Simulation summary

| compound | functional | reflectance (450 nm) [%] | reflectance (550 nm) [%] | reflectance (633 nm) [%] | reflectance (650 nm) [%] |
|---|---|---|---|---|---|
| antiperovskite Dy3InN | DFT (r2SCAN) | 50 | 58 | 58 | 57 |